DFT results

Formula, Symmetry, Case, Functional, Remark, Result
WC-type tantalum mononitride, -, "biaxially strained by +1% in the (0001) plane, cell otherwise fixed", DFT (PBE), -, wavenumber of the lowest-lying optical phonon at the Brillouin zone centre (negative if imaginary) 494.2 1/cm
SnSc2Se4, -, two-dimensional (2D) nanosheet, HSE06 hybrid DFT, -, computed electronic band gap 0.81 eV
SnMo3Te8, Pm, -, vdW-DF-cx, doubtful: it includes the strain energy of another functional's geometry, E_f -0.11 eV atom⁻¹
Ta2WMoP4, Pmm2, +0.5% uniaxial deformation along [100], r2SCAN meta-GGA, -, DOS near E_F (about ±0.2 eV) 0.431 states/eV per atom; elastic strain energy 0.282 meV/atom; uniaxial normal stress (compression negative) 1.213 GPa